First-principles data

crystal & space group & theory & remark & formation energy [eV per atom] \\
\hline
Mg5InAl & P4/mmm, #123 & HSE06 & doubtful: it includes the strain energy of another functional's geometry & 0.0 \\